Formula & Symmetry & System & Method & Remark & Result \\
\hline
delta-Cr & - & niobium on a lattice site (Nb_{Cr}) (14-fold site), 1 out of 32 & PET-OMAD-S (machine-learned potential) & - & substitutional energy 0.8 eV \\
Nb3Cr(110) & Fm-3m & 6.7 Å slab & r2SCAN meta-GGA & - & average nearest-neighbor distance 2.701 Å; height difference between the highest and lowest nuclei in the film 4.623 Å; smallest interatomic separation 2.611 Å \\
Mn3IrSi & P213 & (110) surface, 8.8 Å film & DFT (PBEsol) & doubtful & average nearest-neighbor distance 2.407 Å; height difference between the highest and lowest nuclei in the film 7.672 Å; smallest interatomic separation 2.314 Å \\
GaAl4As4Sb & C2 & - & r2SCAN meta-GGA & - & a 5.775 Å; lattice parameter b 28.82 Å; unit-cell edge length c 4.084 Å; crystal density 4.138 g/cm³; average nearest-neighbor distance 2.485 Å; average distance d_avg from Ga to the 4 nearest atoms 2.539 Å \\
TaNb2C2(11-20) & R-3m & 4.7 Å slab & HSE06 hybrid DFT & doubtful: it includes the strain energy of another functional's geometry & surface energy σ 3.4 J/m^2 \\
CuAs2Se & P3m1 & freestanding sheet, 1 monolayer & MACE-MPA-0 (machine-learned potential) & doubtful: it includes the strain energy of another functional's geometry & heat of formation 0.0 eV/atom \\
Sb4AsTe7 & P-3m1 & chlorine on the tellurium site (Cl_{Te}) (site 4 of 4), 3.57% Cl substitution & r2SCAN+D3(BJ) & - & density of states N(E) averaged over approximately E_F ± 0.4 eV 0.373 states/eV per atom \\
Cu7Si & Immm & - & PET-MAD-S 1.6 (machine-learned potential) & - & cell volume per atom 12 Å³ per atom \\